Simulation summary

La on Si's site near the interface of SiO2 on the polar faces of 4H-SiC, 0.9 Å into the 4H-SiC from interface 2, the C face, (000-1), of 4H-SiC against SiO2, at a site bonded to 4 C
functional: r2SCAN meta-GGA
remark: one site in one model; includes a wider rearrangement of the stack
position of the +1/0 charge transition level relative to the valence-band maximum of 4H-SiC: 0.55 eV
position of the 0/-1 charge transition level relative to the valence-band maximum of 4H-SiC: 1.56 eV